compound & system & functional & remark & work function of the bare surface [eV] \\
\hline
unmodified aluminum (111) & ordered monolayer of the sulfonic acid C18H38O3S (R-SO3H → RSO3* + ½ H2, R = octadecyl), 3.63 molecules/nm², 1 per cell & r2SCAN+rVV10 on rev-vdW-DF2 geometries & not checked against measurements & 4.17 \\